At the r2SCAN meta-GGA level, Ti$_3$Ru$_5$ (Im$\bar{3}$m) (remark: doubtful: it includes the strain energy of another functional's geometry) shows a formation energy of -0.47 eV per atom. According to GGA-PBEsol, Ag$_9$In$_2$Ga (P2/m) has a theoretical band gap of 0.00 eV.